Computed values

HSE06 ΔSCF on r2SCAN geometries gives Cl on O's site next to Sr on Zr's site in monoclinic ZrO2 (P21/c) (charge +3, on the O site with 3 Zr at 2.05 to 2.16 Å, atom: Sr with 7 O at 2.24 to 2.82 Å and 1 Cl at 3.09 Å, part of the defect) (remark: such values missed their lab check, which had only other elements) a Sr 3d core-level shift with respect to Sr_Zr in the -2 charge state of 2.50 eV.